First-principles data

Task: estimate the HSE06 result for a regular Si-Si bond with added 2 F near the interface of SiO2 on Si(001) (model 3) (1.6 Å into the Si from interface 1) (remark: one site in one model; not checked against measurements).
Answer: passivation reaction energy referenced to molecular F$_{2}$ (E$_{F}$ at Si mid-gap, negative = exothermic) -7.63 eV and passivation reaction energy (negative if exothermic) from 2 HF, releasing H2 (Fermi level at mid-gap of Si) -1.82 eV